- TiO2 in the rutile structure with In on 1 of the Ti sites and H on 1 of the interstitial sites in 8 formula units, lowest-energy configuration found, relaxed to zero stress, space group P1, parent rutile axes with a ≤ b: DFT (PBEsol) (remark: the same calculation in PBEsol on the r2SCAN+rVV10 structure missed its lab check) electronic dielectric constant along a 6.45, b-axis optical permittivity 6.46, c-axis electronic dielectric constant 7.34
- amorphous HfO2 with 6.7 OH per nm², reaction [C4H9S]* + HfI4 → I* + [C4H9S]HfI3 at a full inhibitor layer of butanethiol (bound by BuSH + OH* → C4H9S* + H2O; 3.3 per nm²), 1.19 nm² cell, gas at 10 Pa: transition-state theory on optB88-vdW//r2SCAN+rVV10 (remark: not checked against measurements; from a constrained structure, not a true saddle; one patch of a glass that a learned potential made; with estimated vibrations) Arrhenius activation energy at 250 °C, relative to the adsorbed state 0.64 eV, common logarithm of the forward reaction rate coefficient (per second, from the adsorbed state) at 250 °C 7.0, log10 of the reactive sticking coefficient at 250 °C -0.3
- dimerized 2×1 (100) surface of Si0.5Ge0.5 with one hydrogen atom chemisorbed on each dimer atom, band of the Ge-H stretch of GeH bonded to three Si (one mode per cell) at the reacting site before the step Si-H* + MoO2Cl2 → Si-MoO2Cl* + HCl, 1.2 nm² supercell: rev-vdW-DF2 (remark: not checked against measurements; one random arrangement of the alloy) infrared intensity I_⊥ (per cell, field perpendicular to the surface plane) 31 km/mol
- NbRh3 (#194), crystal structure from r2SCAN: HSE06 hybrid DFT ballistic conductance per unit area across the (0001) plane 0.799 ×10¹⁵ S/m², ballistic conductance per unit area across the (10-10) plane 0.706 ×10¹⁵ S/m², ballistic conductance per unit area across the (11-20) plane 0.702 ×10¹⁵ S/m², ballistic conductance per unit area across the (10-11) plane 0.840 ×10¹⁵ S/m²